Simulation summary

compound & system & functional & remark & lowest helium-ion bombardment energy capable of producing the threshold recoil [eV] & lowest neon-ion bombardment energy capable of producing the threshold recoil [eV] & lowest argon-ion bombardment energy capable of producing the threshold recoil [eV] & lowest krypton-ion bombardment energy capable of producing the threshold recoil [eV] & lowest xenon-ion bombardment energy capable of producing the threshold recoil [eV] & electron energy E$_{e}$ required to produce the threshold recoil in a head-on elastic collision [keV] \\
\hline
pristine Cu(100) & recoil ejection of Cu from the surface, kick at 50° to the outward normal, random open azimuth, to the outermost Cu (tied to the surface by 8 Cu-Cu bonds), 1.01 nm² in-plane cell, 0 K & r2SCAN molecular dynamics & this method missed its lab check on differences between elements' cohesive energies; may be off, as the trajectory didn't conserve energy well; it probably has to squeeze past another atom; a weaker kick sends it skimming sideways, and might free it in the end; from the kinematics of one elastic head-on hit from behind, so not a sputtering threshold & 39.3 & 12.0 & 9.25 & 8.94 & 9.98 & 211 \\
initially clean Mo(100) surface with N at a coverage of 5.1 × 10¹⁴ cm⁻² & recoil ejection of Mo from the surface, Mo pushed directly away from the surface along its normal, 9 Mo-Mo and 2 Mo-N bonds holding it, 0.44 Å beneath the uppermost atom, 0.79 nm² cell at 0 K & r2SCAN molecular dynamics & this method missed its lab check on differences between elements' cohesive energies; from the kinematics of one elastic head-on hit from behind, so not a sputtering threshold & 48.1 & 12.9 & 8.90 & 7.42 & 7.57 & 258 \\
HBr-dosed clean amorphous InGaZnO$_{4}$, 6.0 HBr/nm² & recoil ejection of Br from the surface, primary knock-on atom Br in the topmost position, 1 Br–Zn bond to the slab, directed along the normal toward vacuum, 1.16 nm² cell, 0 K & r2SCAN molecular dynamics & not checked against measurements; a learned potential made the glass; from the kinematics of one elastic head-on hit from behind, so not a sputtering threshold & 26.8 & 7.57 & 5.49 & 4.88 & 5.18 & 154 \\